When the complex formed by an As-on-Si substitution and the O vacancy in alpha-quartz SiO2 [P3221, trigonal] (charge 0, spin 1/2, about C1 symmetry, nucleus: O with 1 Si at 1.62 Å and 1 As at 1.78 Å, 3.91 Å from the atom with the most spin) is calculated with r²SCAN on HSE06 geometries, the quadrupole coupling eQVzz/h of ¹⁷O is -6.73 MHz and the net spin on the atom (in its Voronoi cell) is 0.012 electrons.